Computed values

Q: What does HSE06 give for gallium on the arsenic site near the HfO2/GaAs(110) interface (d = 1.1 Å from interface 1 on the GaAs side, upper GaAs (110) face contacting HfO2, 3×Ga + 1×Hf coordination) (remark: one site in one model; shallow levels aren't counted)?
A: The stable charge state at the VBM of GaAs is 0.00 e and the stable charge q at the GaAs conduction-band edge Fermi level position is -2 e.

Task: estimate the HSE06 result for an O vacancy in the interfacial region between Al2O3 and the Ga-terminated GaAs(001) substrate (4.7 Å into the amorphous Al2O3 from interface 2, the lower cation-terminated (001) face of GaAs against Al2O3, at a site bonded to 4 Al) (remark: one site in one model; shallow levels aren't counted; includes a wider rearrangement of the stack; a lower structure may be missing).
Answer: stable charge state at the VBM of GaAs 2 e and stable charge q at the GaAs conduction-band edge Fermi level position 0.00 e